Computed values

Q: What does PBE give for Ge2STe [Cm] (+1.2% uniaxial strain along [100]) (remark: doubtful)?
A: The mh* (harmonic average over directions) is 0.281 m₀.

Task: estimate the r²SCAN result for RbZnCO3F [P-6m2].
Answer: calculated band gap 1.68 eV